With HSE06+SOC, we obtain for electrons in SrAs2O6 (space group P-31m) a (PF/τ)_max (300 K) of 2.8 ×10¹⁰ W/(m K² s), a (PF/τ)_max (600 K) of 7.7 ×10¹⁰ W/(m K² s) and a (PF/τ)_max (900 K) of 14 ×10¹⁰ W/(m K² s). With r2SCAN meta-GGA, we obtain for ErMoO$_4$Cl (space group C2/m) a largest phonon frequency in the Brillouin zone of 1006 cm-1, a highest zone-center longitudinal optical phonon frequency of 1005 cm-1, a DOS-weighted average phonon frequency ω$_{av}$ of 334 cm-1, a first-moment Debye temperature of 641 K, a largest phonon DOS gap of 341 cm-1 and a zero-point energy of 62.1 meV/atom. With r2SCAN meta-GGA, we obtain for Ti2Ni2SnSb (space group I-42d) (at 600 K) (remark: metallic, and in good metals electrons carry most of the heat; the lattice part leaves out scattering by electrons, so may be too high) a lattice thermal conductivity along the a axis of 6.0 W m⁻¹ K⁻¹, a κ$_L$,b of 6.0 W m⁻¹ K⁻¹ and a κ$_{lat}$ (c axis) of 5.9 W m⁻¹ K⁻¹. Calculations on CuScTe$_2$ (space group C2/m) with HSE06+SOC yield an undoped thermopower at room temperature with ∇T along the direction of best electrical conduction of 646 uV/K, an undoped thermopower at 600 K with ∇T along the direction of best electrical conduction of -41 uV/K, an undoped thermopower at 900 K with ∇T along the direction of best electrical conduction of -43 uV/K, a zero-doping Seebeck coefficient at room temperature in the second most conductive principal direction of -114 uV/K, a zero-doping Seebeck coefficient at 600 K in the second most conductive principal direction of 375 uV/K and a zero-doping Seebeck coefficient at 900 K in the second most conductive principal direction of 84 uV/K. Calculations on CrB$_2$O$_6$ (space group Ibam) with r2SCAN meta-GGA (remark: has imaginary modes; without LO-TO splitting) yield a highest phonon wavenumber at q = 0 (without LO–TO splitting) of 1217 cm-1. With r2SCAN meta-GGA, we obtain for Ba2Zn2As2O (space group C2/m) an energy above the ground-state hull of 0.0 meV/atom, a cohesion energy of 3.63 eV atom⁻¹ and a density ρ of 5.95 g/cm^3. Calculations on K2NiF4-type SrLaCoO$_4$ (space group I4mm) with r2SCAN and r2SCAN+U (remark: signs depend on the cell's orientation) yield an ionic contribution to the electro-optic coefficient r$_{13}$ of 5.43 pm/V, an ionic contribution to the electro-optic coefficient r$_{51}$ of 1.09 pm/V and an ionic contribution to the electro-optic coefficient r$_{33}$ of -2.03 pm/V. With r2SCAN+rVV10, we obtain for Ba$_2$LaAlTe$_5$ (space group Cmc2$_1$) (T/K = 300) a median group velocity of heat-carrying phonons along the direction of highest thermal conductivity of 1.2 km/s and a median relaxation time of heat-carrying phonons along the highest-κ direction of 9.6 ps. Calculations on Cs3Bi (space group Fm-3m) with r2SCAN and r2SCAN+rVV10 yield an ε$_s$ of 16.2. With r2SCAN+SOC, we obtain for n-type carriers in alpha-silicon nitride a thermopower S with 1e+18 carriers/cm³ at 600 K of -627 uV/K, a thermopower S with 1e+19 carriers/cm³ at 600 K of -430 uV/K, a thermopower S with 1e+20 carriers/cm³ at 600 K of -240 uV/K and a thermopower S with 1e+21 carriers/cm³ at 600 K of -101 uV/K. Calculations on La(SO4)Cl (space group P21/c) with r2SCAN meta-GGA yield a La-projected mean phonon frequency of 120 cm-1, a S-projected mean phonon frequency of 687 cm-1, a Cl-projected mean phonon frequency of 174 cm-1 and an O-projected mean phonon frequency of 499 cm-1. Calculations on n-type carriers in cubic calcium fluoride with r2SCAN+SOC yield a thermopower S with 1e+18 carriers/cm³ at 600 K of -510 uV/K, a thermopower S with 1e+19 carriers/cm³ at 600 K of -314 uV/K and a thermopower S with 1e+20 carriers/cm³ at 600 K of -136 uV/K.